First-principles data

r2SCAN+rVV10 predicts that a neutral interstitial helium atom (He<sub>i</sub>) in r-boron nitride (50 atoms/cell) has a maximum atomic displacement in the host lattice of 0.295 Å.